First-principles data

LiNbO$_{2}$ (0001) [P6$_{3}$/mmc]/MoSe$_{2}$ (0001) [P6$_{3}$/mmc] junction | r²SCAN+rVV10 with HSE06 band edges | valence offset (film less substrate): 1.00 eV | conduction offset (film less substrate): 1.96 eV